DFT results

| Formula | Symmetry | Case | Method | Remark | Formation energy with Fermi level in mid gap [eV] |
|---|---|---|---|---|---|
| zinc-blende ZnO | - | Cr$_{\mathrm{Zn}}$ center, at the allowed chemical potentials that minimize its formation energy | r2SCAN with HSE06 band edges | further charges may be stable | -0.02 |
| ordered CdTe$_{0.25}$Se$_{0.5}$S$_{0.25}$ | I-42m, No. 121 | H$_{\mathrm{i}}$ center, at the allowed chemical potentials that minimize its formation energy | r2SCAN+rVV10 with HSE06 band edges | - | 1.33 |